compound	space group	system	method	remark	result
RhPO5	C2/c, No. 15	neutral oxygen-site vacancy (V_O) (site 1 of 3), 28-atom cell, from the pure elements	MACE-MPA-0 (machine-learned potential)	-	formation enthalpy 0.86 eV
HfRh6Ge3P	P-6m2, No. 187	neutral rhodium-site vacancy (V_Rh) (11-fold site), 33-atom cell, from the pure elements	r2SCAN	-	formation enthalpy 1.41 eV
CdHg2Zn2Te5	I-4m2, No. 119	-	HSE06	-	heat of formation -0.47 eV/atom
CaTl3	Pm-3m, No. 221	-	vdW-DF-C09	-	electronic density of states near the Fermi level (within about 0.2 eV) 0.570 states/eV per atom; mean magnitude of the group velocity on the Fermi surface 8.753 10⁵ m/s
Tl2HgSiSe4 (001)	I-42m, No. 121	13.4 Å film	SG4	-	surface energy γ 0.61 J/m^2
FeNi5	Cmmm	(010) surface, 10.4 Å film	HSEsol	doubtful: the run may have ended in a false, metastable or unconverged electronic or spin state	electronic density of states near the Fermi level (within about 0.2 eV) 0.331 states/eV per atom; spin polarization near the Fermi level -18.50 %; highest spin moment of any atom 3.398 Bohr magnetons
NbFeIrAl	F-43m, No. 216	neutral niobium-site vacancy (V_Nb), 32-atom cell	PBEsol	-	mean outward displacement of first-shell atoms from the defect site 0.047 angstrom; maximum atomic displacement in the host lattice 0.086 angstrom
Ga2TeS	-	sheet	GLLB-SC	-	calculated band gap E_g 2.33 eV
Y3PdAl3Si2 (10-10)	P-62m, No. 189	11.8 Å film	r2SCAN	-	electronic density of states near the Fermi level (within about 0.2 eV) 0.261 states/eV per atom
Na2US3 (010)	C2/m, No. 12	5.9 Å film	HISS	-	calculated band gap E_g 2.74 eV
SrMgIn3	I-4m2, No. 119	silver incorporated on the indium sublattice (Ag_In) (5-fold site), 1 in 15	vdW-DF-C09	doubtful: it includes the strain energy of another functional's geometry	substitution energy 0.00 eV
Ti3Pd4 (101)	I4/mmm, No. 139	9.6 Å film	PBEsol	-	calculated band gap E_g 0.00 eV
Mn2Cl2BrI	Cm, No. 8	neutral chlorine-site vacancy (V_Cl) (site 2 of 2), 24-atom cell	DD-RSH-CAM	doubtful: the cell, or its vacuum, may be too small for this result	calculated width of the largest electronic gap close to E_F 2.426 eV; calculated energy gap between occupied and unoccupied states 1.567 eV
tetragonal ZnV2O4	-	gallium incorporated on the vanadium sublattice (Ga_V), 1 in 8	PBEsol	-	electronic density of states near the Fermi level (within about 0.4 eV) 0.543 states/eV per atom; spin polarization near the Fermi level -1.16 %; total magnetization of the cell 1.435 Bohr magnetons; highest spin moment of any atom 1.470 Bohr magnetons
CuGa2AsSe2 (010)	Cmc2_1, No. 36	6.8 Å film	MACE-MPA-0 (machine-learned potential)	-	surface energy γ 0.20 J/m^2
Co8Al (001)	I4/mmm, No. 139	5.2 Å film	r2SCAN	-	average nearest-neighbor distance 2.451 angstrom; separation of the film's two opposite outermost atomic planes 3.653 angstrom; separation of the closest pair of atoms 2.442 angstrom
GeSiO4	Pmmm, No. 47	neutral oxygen-site vacancy (V_O) (next to 3 Si), 48-atom cell	r2SCAN	-	mean outward displacement of first-shell atoms from the defect site 0.038 angstrom; maximum atomic displacement in the host lattice 0.229 angstrom
PtPdTe3S	P3m1, No. 156	2D sheet, 2 layers	HISS+SOC	doubtful: the average over energy may be far from the value at the Fermi level itself, and can even change the other way	electronic density of states near the Fermi level (within about 0.2 eV) 0.327 states/eV per atom
Ag2HgGeSe3Te	Cm	(010) surface, 4.2 Å film	HSE06	-	electron affinity (EA) 3.72 eV
ZnGaAlS4	I-4	-	HSE06	-	a-axis lattice constant 5.338 angstrom; c-axis length 10.41 angstrom
CaScSe2 (11-20)	R-3m, No. 166	7.9 Å film	r2SCAN	-	surface energy γ 0.92 J/m^2
NbWO4 (110)	I4_1md, No. 109	7.3 Å film	HISS	-	electronic density of states near the Fermi level (within about 0.2 eV) 0.146 states/eV per atom
MoWVReTe8	Cm, No. 8	-	r2SCAN+rVV10	-	heat of formation -0.20 eV/atom
arsenopyrite-type IrN2 (001)	-	9.3 Å film	TASK	-	work function 4.79 eV